Simulation summary

* CoNiSi4 (cobalt nickel silicide) (space group R-3m, No. 166): PBEsol heat of formation -0.5 eV/atom
* Sr3ZrSn2O9 (strontium zirconium tin oxide) (space group Cmmm, No. 65): SCAN (remark: doubtful: it includes the strain energy of another functional's geometry) heat of formation -2.9 eV/atom
* ZrMoH (zirconium molybdenum hydride) (space group Amm2, No. 38): revPBE heat of formation 0.0 eV/atom
* SnGe (space group I-4m2): LDA heat of formation 0.2 eV/atom
* TaNbP2 (space group Imm2): PW91 heat of formation -1.0 eV/atom
* Cd2AsH (space group P4/mmm, No. 123): PBE heat of formation 0.2 eV/atom
* PbSn3Se8 (lead tin selenide) (space group Cmmm, No. 65): PET-OMat-S (machine-learned potential) heat of formation -0.1 eV/atom
* Ti3Mn3Si8 (titanium manganese silicide) (space group Pmm2, No. 25): PBE heat of formation -0.2 eV/atom
* GaAlN2 (space group P3m1), P3m1 order with 33% unlike pairs: PBE heat of formation -0.9 eV/atom
* orthorhombic perovskite ZnGeO3: r²SCAN heat of formation -1.7 eV/atom
* ScInO3 (scandium indium oxide) (space group R3c, No. 161): PBEsol heat of formation -2.6 eV/atom
* ReSeTe (space group P3m1): LDA (remark: doubtful: it includes the strain energy of another functional's geometry) heat of formation 0.1 eV/atom